formula	symmetry	system	method	remark	result
α-cristobalite SiO2(101) with 4.9 single silanols per nm²	-	O atom (in Cl2HOV; bonded to H and V; donating an H bond to O) of the adsorbed product of the step O-VCl3* + H2O → O-VCl2(OH)* + HCl (earlier: VCl4 binds at O-H and loses Cl as HCl), coverage 0.61 per nm²	r2SCAN on r2SCAN+rVV10 geometries	the product may have lower forms	ground-state Bader charge of O -1.12 e; O Bader charge (core-hole state, incl. hole charge) -0.74 e; change in adsorbate Bader electron population from the ground state to the core-hole state (overestimates electron transfer) 0.21
orthorhombic-phase Hf₀.₅Zr₀.₅O₂ layer contacted on both sides by W(001), with oxygen added at 6.0 atoms nm⁻²	-	O atom (bonded to 2 W at 1.99 to 2.11 Å and 1 Hf at 2.04 Å; 2.9 Å from the defect's centre; 1.3 Å outside the electrode's outer plane that the polarization points away from) at N on O's site (1.3 Å outside the electrode's outer plane that the polarization points away from) in a stack	r²SCAN	one small model of the interface; the stack has a lower, rebuilt form	ground-state Bader charge of O -1.25 e
amorphous HfO2 with 6.7 OH per nm²	-	surface O atom (bonded to Hf, and to Si of the adsorbate; 0.2 Å above the adsorbate-free surface's top heavy atom) beside reacted SiBr4 (split into Br3Si (on O) and Br (on Hf)), coverage 0.84 per nm²	r2SCAN on r2SCAN+rVV10 geometries	one small patch, and a learned potential made the glass; other products may be lower	ground-state Bader charge of O -1.49 e; O Bader charge (core-hole state, incl. hole charge) -0.86 e
β-Ga2O3	C2/m	Pb on Ga's site, charge -1, on the Ga site with 6 O at 1.94 to 2.07 Å	r²SCAN	-	mean Bader charge per atom for 2 O atoms lying 2.3 Å from the defect center -1.29 e; mean Bader charge per atom for 2 O atoms lying 2.4 Å from the defect center -1.30 e; mean Bader charge per atom for 2 O atoms lying 2.5 Å from the defect center -1.30 e; Q_O (Bader, single atom at r = 3.0 Å from the defect centre) -1.30 e; mean Bader charge per atom for 2 Ga atoms lying 3.1 Å from the defect center 1.99 e; mean Bader charge per atom for 2 Ga atoms lying 3.2 Å from the defect center 1.89 e
tetragonal SrTiO3	I4/mcm	Al on Ti's site next to Mg on Ti's site, charge -1	r²SCAN	-	Q_O (Bader, single atom at r = 1.0 Å from the defect centre) -0.84 e; q_Bader(O) for one atom at 2.5 Å from the defect center (3rd highest in value of 3 site types there) -1.46 e; q_Bader(O) for one atom at 2.5 Å from the defect center (2nd highest in value of 3 site types there) -1.35 e; Bader charge of one O atom 2.5 Å from the defect center (highest of 3 distinct values at that distance) -0.85 e; Q_O (Bader, single atom at r = 2.7 Å from the defect centre) -1.35 e; average Bader charge of 2 O atoms 2.8 Å from the defect center (lower-valued of 2 types at that distance) -1.40 e
hydroxyl-terminated wurtzite ZnO(0001) with bridging OH at a surface density of 5.6 nm⁻²	-	surface O atom (bonded to 2 H and Zn; donating 2 H bonds to O; 0.6 Å above the adsorbate-free surface's top heavy atom) beside reacted iPrOH (split into C3H7O (on Zn) and H (on O)), adsorbed at a surface density of 0.92 × 10¹⁴ per cm²	r2SCAN on r2SCAN+rVV10 geometries	the slab has an unscreened polarization field; other products may be lower	ground-state Bader charge of O -1.35 e; O Bader charge (core-hole state, incl. hole charge) -0.84 e
ordered Hf₀.₅Zr₀.₅O₂	Pc, #7	Hᵢ–Sr_Hf complex, polar orthorhombic phase, Hf and Zr in alternate (001) planes, charge -1, atom: O with 1 Zr at 1.99 Å, 1 Hf at 2.02 Å and 1 Sr at 2.26 Å, 2.3 Å from the defect	r²SCAN	-	ground-state Bader charge of O -1.31 e; change in O Bader charge relative to the perfect crystal 0.01 e
amorphous SiO₂ layer between (001)-oriented TiN electrodes with an additional 1.7 oxygen atoms per square nanometre	-	O atom (bonded to 2 Si at 1.61 to 1.66 Å with an angle of 138°; 2.4 Å from the defect's centre; 3.7 Å into the amorphous SiO2 from the electrode's outer plane) at an O vacancy (1.9 Å into the amorphous SiO2 from the electrode's outer plane) in a stack	r²SCAN	one small model of the interface	ground-state Bader charge of O -1.68 e; on-site electron population difference, core-hole state minus ground state, in bands within ~1 eV of E_F 0.00
monoclinic ZrO2	P21/c	Si on Zr's site next to a vacancy of O, charge 0, on the O site with 3 Zr at 2.05 to 2.16 Å	r²SCAN	-	Q_O (Bader, single atom at r = 3.1 Å from the defect centre) -1.39 e; Q_Zr (Bader, single atom at r = 3.1 Å from the defect centre) 2.61 e; Q_O (Bader, single atom at r = 3.2 Å from the defect centre) -1.31 e; Q_O (Bader, single atom at r = 3.4 Å from the defect centre) -1.31 e; Q_O (Bader, single atom at r = 3.5 Å from the defect centre) -1.30 e; Q_Zr (Bader, single atom at r = 3.8 Å from the defect centre) 2.66 e
Si(100)(2×1) with 0.5 ML NH₂ and 0.5 ML H paired on each dimer, with NH₂ confined to one side of the row	-	O atom (in CH2O2; bonded to C, and to Si of the surface) of reacted HCOOH (inserted into a surface Si-Si bond), adsorbed at a surface density of 0.85 × 10¹⁴ per cm²	r2SCAN on r2SCAN+rVV10 geometries	other products may be lower	ground-state Bader charge of O -1.41 e; O Bader charge (core-hole state, incl. hole charge) -0.82 e; change in adsorbate Bader electron population from the ground state to the core-hole state (overestimates electron transfer) 0.33
hafnium orthosilicate (HfSiO₄)	I4₁/amd, #141	V_Si–F_O complex, net charge -3 e	r²SCAN	-	Q_O (Bader, single atom at r = 4.6 Å from the defect centre) -1.51 e
clean α-Al₂O₃(0001) slab	-	O atom (in Cl2OW; bonded to W) of reacted WOCl4 (split into Cl2OW (on Al and O) and 2 × Cl (on Al)), adsorbed at a surface density of 0.73 × 10¹⁴ per cm²	r2SCAN on r2SCAN+rVV10 geometries	other products may be lower; less sure, as electrons probably drifted into a level that the hole pulls down	O Bader charge (core-hole state, incl. hole charge) -0.50 e; change in adsorbate Bader electron population from the ground state to the core-hole state (overestimates electron transfer) 0.34
zinc-blende indium(III) phosphide	F4̄3m, #216	O_P–C_P complex, charge 0, atom: O with 3 In at 2.21 Å, part of the defect	r²SCAN	-	ground-state Bader charge of O -1.13 e
single O atom inserted into amorphous Ta₅₀Si₂₀N₃₀	-	individual cell, minimum-energy site, local environment: Ta at 2.06, 2.16, 2.16, 2.17 Å	r²SCAN	a most stable site has a host atom moved to another place, and a lower one may have been missed; a learned potential made the glass	q_Bader(O) -1.29 e; est. partial vol. of O 4.3 Å^3; maximum atomic displacement in the host (occurring for N) 2.80 Å
bare 4H-SiC(112̄0)	-	O atom (bonded to H and C) of intact adsorbed acetic acid, adsorbed at a surface density of 0.93 × 10¹⁴ per cm²	r2SCAN on r2SCAN+rVV10 geometries	at best metastable, as a reacted form is lower	ground-state Bader charge of O -1.15 e; O Bader charge (core-hole state, incl. hole charge) -0.73 e; change in adsorbate Bader electron population from the ground state to the core-hole state (overestimates electron transfer) 0.31
bare cubic TaN(100), distorted	-	O atom (bonded to O, and to Ta of the surface; one of 2 alike) of intact adsorbed O3, coverage 0.65 per nm²	r2SCAN on r2SCAN+rVV10 geometries	the thin slab distorts; the surface is metastable, as it has a lower form; at best metastable, as a reacted form is lower	ground-state Bader charge of O -0.61 e; O Bader charge (core-hole state, incl. hole charge) -0.42 e; change in adsorbate Bader electron population from the ground state to the core-hole state (overestimates electron transfer) 0.76
pristine rutile TiO₂(110)	-	surface O atom (bonded to H and 2 Ti; level with the adsorbate-free surface's top heavy atom) beside reacted HCOOH (split into CHO2 (on Ti) and H (on O)), adsorbed at a surface density of 0.87 × 10¹⁴ per cm²	r2SCAN on r2SCAN+rVV10 geometries	other products may be lower	ground-state Bader charge of O -1.27 e; O Bader charge (core-hole state, incl. hole charge) -0.80 e
GaN(10-10), with one F on each top Ga and one H on each top N	-	O atom (in Cl2MoO2; bonded to Mo, and to Ga of the surface) of reacted MoO2Cl2 (turned into Cl2FMoO2 (with F from the slab, on F and Ga)), adsorbed at a surface density of 1.01 × 10¹⁴ per cm²	r2SCAN on r2SCAN+rVV10 geometries	other products may be lower	ground-state Bader charge of O -1.09 e; O Bader charge (core-hole state, incl. hole charge) -0.71 e; change in adsorbate Bader electron population from the ground state to the core-hole state (overestimates electron transfer) 0.29
Si₀.₅Ge₀.₅(100) passivated with OH on the Si end and H on the Ge end of every dimer, switching sides from one dimer to the next in the row	-	surface O atom (bonded to H, and to Si of the adsorbate; accepting an H bond from O; 1.4 Å above the adsorbate-free surface's top heavy atom) beside reacted Si2H6 (split into SiH3 (on Si) and H4OSi (with OH from the slab, with no bond to the surface)), adsorbed at a surface density of 0.82 × 10¹⁴ per cm²	r2SCAN on r2SCAN+rVV10 geometries	one random arrangement of the alloy; other products may be lower	ground-state Bader charge of O -1.45 e; O Bader charge (core-hole state, incl. hole charge) -0.89 e
TiN(111) with a complete O monolayer at the would-be N positions and 1/3 ML of H bound to O	-	surface O atom (bonded to 3 Ti, and to Hf of the adsorbate; 0.2 Å above the adsorbate-free surface's top heavy atom) beside reacted Hf(NMe2)4 (turned into C8H27HfN4 (with H3 from the slab, on O)), adsorbed at a surface density of 0.62 × 10¹⁴ per cm²	r2SCAN on r2SCAN+rVV10 geometries	an idealized termination; other products may be lower; the hole is probably overscreened in this small cell	O Bader charge (core-hole state, incl. hole charge) -0.85 e
rhombohedral LAO	R3̄c, #167	Mg_Al–F_O complex, charge 0, atom: O with 1 Al at 1.85 Å, 1 Mg at 1.99 Å and 4 La at 2.46 to 2.91 Å, 2.0 Å from the defect	r²SCAN	-	ground-state Bader charge of O -1.52 e; change in O Bader charge relative to the perfect crystal 0.03 e
single O atom inserted into amorphous Ti₄₂Si₈N₅₀	-	in one cell, at the most stable site, with nearby atoms Si 1.67, Ti 2.08, Ti 2.23 Å away	r²SCAN	a most stable site has a host atom moved to another place, and a lower one may have been missed; a learned potential made the glass	q_Bader(O) -1.52 e; est. partial vol. of O 0.8 Å^3; maximum atomic displacement in the host (occurring for Ti) 2.23 Å
clean Ru(0001)	-	O atom (bonded to H and C, and to Ru of the surface) of intact adsorbed tBuOH, adsorbed at a surface density of 0.99 × 10¹⁴ per cm²	r2SCAN on r2SCAN+rVV10 geometries	-	ground-state Bader charge of O -1.18 e; O Bader charge (core-hole state, incl. hole charge) -0.84 e; change in adsorbate Bader electron population from the ground state to the core-hole state (overestimates electron transfer) 0.45
bare Pt(111)	-	O atom (in CO; bonded to C) of the adsorbed product of the step CoCp(CO)2 → Co(C5H5)(CO)* + CO*, coverage 0.94 per nm²	r2SCAN on r2SCAN+rVV10 geometries	not fully relaxed in its magnetic state; the product may have lower forms	ground-state Bader charge of O -1.13 e; O Bader charge (core-hole state, incl. hole charge) -0.73 e; change in adsorbate Bader electron population from the ground state to the core-hole state (overestimates electron transfer) 0.92
bare Al(111)	-	O atom (bonded to 3 Al of the surface) of reacted RuO4 (split into O3Ru (on Al) and O (on Al)), coverage 0.91 per nm²	r2SCAN on r2SCAN+rVV10 geometries	other products may be lower	ground-state Bader charge of O -1.75 e; O Bader charge (core-hole state, incl. hole charge) -1.07 e; change in adsorbate Bader electron population from the ground state to the core-hole state (overestimates electron transfer) 0.43
monoclinic HfO2(001) between Ti3AlC(001) electrodes	-	O atom (bonded to 1 Al at 1.86 Å and 2 Hf at 2.03 to 2.08 Å; 3.1 Å from the defect's centre; 2.0 Å into the monoclinic HfO2(001) from the electrode's outer plane) at Si on Ti's site (in the electrode's outer plane) in a stack	r²SCAN	one small model of the interface; atoms move off their sites; the stack's own moments are left out	ground-state Bader charge of O -1.54 e; on-site electron population difference, core-hole state minus ground state, in bands within ~1 eV of E_F -0.01
bixbyite yttria	-	Zr_Y–Ca_Y complex, charge 0, on the Y site with 6 O at 2.28 Å and the Y site with 6 O at 2.25 to 2.33 Å, atom: O with 1 Zr at 2.06 Å, 2 Y at 2.28 to 2.37 Å and 1 Ca at 2.46 Å, 2.1 Å from the defect	r²SCAN	-	ground-state Bader charge of O -1.42 e; change in O Bader charge relative to the perfect crystal 0.05 e
amorphous Ta₂O₅ with 4.7 OH groups/nm²	-	surface O atom (bonded to H and Ta, and to Al of the adsorbate; 0.8 Å below the adsorbate-free surface's top heavy atom; one of 2 alike) beside the adsorbed product of the step O-H* + AlCl3 → O-AlCl2* + HCl, adsorbed at a surface density of 0.79 × 10¹⁴ per cm²	r2SCAN on r2SCAN+rVV10 geometries	one small patch, and a learned potential made the glass; the surface is metastable, as it has a lower form; the product may have lower forms	ground-state Bader charge of O -1.37 e; O Bader charge (core-hole state, incl. hole charge) -0.99 e; spread of the O 1s initial-state shifts across like atoms (highest minus lowest) 0.19 eV
cuprite (copper(I) oxide)	-	V_O–Mg_Cu complex, charge -1, atom: O with 1 Mg at 1.90 Å and 3 Cu at 1.90 to 2.23 Å, part of the defect	r²SCAN	-	ground-state Bader charge of O -1.26 e; change in O Bader charge relative to the perfect crystal -0.16 e
hexagonal La₂O₃(0001) hydroxylated to 10.0 OH groups/nm²	-	surface O atom (bonded to 5 La; 3.2 Å below the adsorbate-free surface's top heavy atom) beside the adsorbed product of the step O-H* + O-Hf(C5H5)(NMe2)2* → (O)2Hf(C5H5)(NMe2)* + HNMe2 (earlier: HfCp(NMe2)3 binds at O-H and loses NMe2 as HNMe2), adsorbed at a surface density of 0.83 × 10¹⁴ per cm²	r2SCAN on r2SCAN+rVV10 geometries	one of several forms of this termination; the surface is metastable, as it has a lower form; the product may have lower forms; a little less sure, as it converged slowly	O Bader charge (core-hole state, incl. hole charge) -0.85 e
c-indium(III) oxide	-	Zn_In–Ge_In complex, defect charge 0, sites: In (6 × O at 2.18 Å) and In (6 × O at 2.13–2.23 Å)	r²SCAN	-	Q_O (Bader, single atom at r = 1.3 Å from the defect centre) -1.28 e; Q_O (Bader, single atom at r = 1.4 Å from the defect centre) -1.29 e; Q_O (Bader, single atom at r = 2.5 Å from the defect centre) -1.29 e; mean Bader charge per atom for 3 O atoms lying 2.7 Å from the defect center -1.28 e; mean Bader charge per atom for 2 In atoms lying 2.8 Å from the defect center 1.93 e; Q_O (Bader, single atom at r = 3.0 Å from the defect centre) -1.28 e
Ge(100)(2×1) with 0.5 ML OH and 0.5 ML H paired on each dimer, with OH confined to one side of the row	-	surface O atom (bonded to H, and to Si of the adsorbate; accepting an H bond from O; 0.4 Å above the adsorbate-free surface's top heavy atom) beside reacted Si2H6 (split into H3OSi (with OH from the slab, on Ge) and H4Si (with no bond to the surface)), adsorbed at a surface density of 0.78 × 10¹⁴ per cm²	r2SCAN on r2SCAN+rVV10 geometries	other products may be lower	ground-state Bader charge of O -1.45 e; O Bader charge (core-hole state, incl. hole charge) -0.90 e